Computed values

Calculations on Sr3Hf2ZrO9 [P4/mmm] with SCAN (remark: doubtful) yield a hole effective mass (harmonic mean over directions) of 1.263 mₑ.
Calculations on Ca5ZnO6 [P-6m2] ((0001) in-plane biaxial strain of +1.5%) with PBE yield a hole effective mass (harmonic mean over directions) of 3.477 mₑ, a strain energy per atom of 3.043 meV atom⁻¹ and a half-trace of the in-plane stress tensor (compression negative) of 2.174 GPa.
With PBEsol, we obtain for Ge2Sc2SeTe4 [Cm] (remark: doubtful) a hole effective mass (harmonic mean over directions) of 0.490 mₑ.
Calculations on CdMgC2S6 [R-3] (+0.5% biaxial strain in the (0001) plane) with r2SCAN yield a hole effective mass (harmonic mean over directions) of 1.136 mₑ, a strain energy per atom of 0.317 meV atom⁻¹ and a half-trace of the in-plane stress tensor (compression negative) of 0.582 GPa.
Calculations on Ge2Si3 [C2/m] with PBEsol yield a hole effective mass (harmonic mean over directions) of 0.165 mₑ.
With PBE+D3(BJ), we obtain for KLaSn2O6 [P4/mmm] (uniaxial strain ε = +1% along [001]) (remark: doubtful) a hole effective mass (harmonic mean over directions) of 1.931 mₑ.
With r2SCAN, we obtain for Ga2AlN3 [P63mc] a hole effective mass (harmonic mean over directions) of 0.610 mₑ.
Calculations on GaSc3O6 [R3] (+2% biaxial (0001) strain at constant perpendicular cell length) with r²SCAN+rVV10 yield a hole effective mass (harmonic mean over directions) of 1.231 mₑ.
With PBE, we obtain for Pb2SSe [C2/m] (remark: doubtful: the gap is so narrow that the bands may be inverted) a hole effective mass (harmonic mean over directions) of 0.103 mₑ.
Calculations on Y6ScInN8 [R-3m] with LAK yield a hole effective mass (harmonic mean over directions) of 0.742 mₑ.
Calculations on LaYAl2O6 [P4/mmm] with PBEsol (remark: doubtful) yield a hole effective mass (harmonic mean over directions) of 0.836 mₑ.
With AM05, we obtain for ScAlO3 [R3c] a hole effective mass (harmonic mean over directions) of 1.078 mₑ.
With PBE, we obtain for Ta3VO10 [Amm2] ([001], [100] shear strain component = +4.5%) (remark: doubtful) a hole effective mass (harmonic mean over directions) of 8.296 mₑ.
With LDA, we obtain for Sn4S2TeSe [Pm] (+2.4% biaxial strain in the (001) plane) a hole effective mass (harmonic mean over directions) of 1.113 mₑ.
Calculations on ScSbO4 [Cmmm] ([001], [010] shear strain component = +5.4%) with mBJ (remark: doubtful: the differences between the cells may be largely numerical noise or rounding) yield a hole effective mass (harmonic mean over directions) of 2.269 mₑ.
Calculations on Sr2CaHf3O9 [P4/mmm] (4.5 GPa) with r2SCAN (remark: doubtful) yield a hole effective mass (harmonic mean over directions) of 1.247 mₑ.
Calculations on HfZr2TiO8 [P-42m] with PBEsol (remark: doubtful) yield a hole effective mass (harmonic mean over directions) of 2.268 mₑ.
Calculations on Mg4Zn3O7 [R-3m] with PBEsol yield a hole effective mass (harmonic mean over directions) of 1.111 mₑ.
With LDA+U, we obtain for a sheet of CrMoO6 (-1% biaxial strain in its plane) a hole effective mass (harmonic mean over directions) of 1.004 mₑ, a strain energy per atom of 1.949 meV atom⁻¹ and an average in-plane stress σ2D (+ tensile, − compressive) of -1.475 N/m.
Calculations on ZnCdMg4O6 [Cm] with PBE (remark: doubtful) yield a hole effective mass (harmonic mean over directions) of 1.253 mₑ.
Calculations on Sn4Ge2HfSiO16 [Fmmm] ([001], [010] shear strain component = +1.2%) with PBE yield a hole effective mass (harmonic mean over directions) of 1.951 mₑ, a strain energy per atom of 0.245 meV atom⁻¹ and a shear stress component of 0.579 GPa.
With PBEsol, we obtain for InGaAl2N4 [Pm] (+2.25% biaxial strain in the (010) plane) a hole effective mass (harmonic mean over directions) of 0.473 mₑ, a strain energy per atom of 13.16 meV atom⁻¹ and a half-trace of the in-plane stress tensor (compression negative) of 7.907 GPa.
With PBE, we obtain for K2PtBr4 [P4/mmm] (+2.4% biaxial (001) strain at constant perpendicular cell length) (remark: doubtful) a hole effective mass (harmonic mean over directions) of 4.624 mₑ.
Calculations on GeZr2TiO8 [I-4] (lattice fixed to that of HfZr2TiO8) with PBEsol yield a hole effective mass (harmonic mean over directions) of 2.250 mₑ.